compound	space group	system	theory	calculated lowest direct band-gap energy E_dir [eV]
Hf2GeN4	I-42d	+2.4% uniaxial strain along [001], other dimensions held	r2SCAN meta-GGA	2.225